TiAlGe [P-62m], lattice parameters set to ScAlGe values by GGA-PBEsol → magnetic moment 0.06 Bohr magnetons per atom
YHBr2 [P63/mmc], +2.4% biaxial strain in the (0001) plane by r²SCAN+D3(BJ) → atomic volume 22.9 Å³ per atom
Sn2Ge5C [Cmm2], (100) in-plane biaxial strain of +0.8% by SOGGA → atomic volume 22.2 Å³ per atom
W3Mo2C5 [P-6m2] by GGA-PBEsol → electrical resistivity at 300 K 9.8 micro-ohm cm
HgSc2SeTe3 [P1] by HSE → computed direct band gap 2.073 eV
ordered Ga0.25Al0.75Sb [R3m] by DFT-LDA → atomic volume 28.2 Å³ per atom
W3HfSe4Te4 [Pmm2] by r²SCAN+rVV10 → heat of formation -0.48 eV atom⁻¹
RbKAuAs [P21/m], on the lattice of RbKAgAs by GGA-PBEsol → computed band gap 0.94 eV